otherwise chlorine-terminated Si(001) 2x1 surface, reaction AsH3(g) → AsH2* + H* (dissociative adsorption) at the two atoms of one dimer (bare Si and bare Si), periodic surface cell, 2.36 nm²; RPBE//r²SCAN+rVV10 (remark: not checked against measurements); reactant adsorption energy (negative if bound) -0.50 eV; energy of reaction, from isolated reactants to product -1.91 eV
amorphous SiO2 with 4.1×10¹⁴ OH/cm², reaction O-Si(OEt)3* + H2O → O-Si(OH)(OEt)2* + EtOH (co-reactant's ligand exchange; following O-H* + Si(OEt)4 → O-Si(OEt)3* + EtOH; the grafted Si is bonded to one O of the surface), periodic surface cell, 1.45 nm²; ωB97M-V//r²SCAN+rVV10 (remark: not checked against measurements; one patch of a glass that a learned potential made); reactant adsorption energy (negative if bound) -0.47 eV; E_rxn (separated products vs. separated reactants) 0.32 eV; overall reaction energy at the best site found, separated reactants to separated products 0.12 eV; energy of the adsorbed products relative to the separated reactants, before desorption 0.01 eV; ΔE_des of the gaseous product 0.31 eV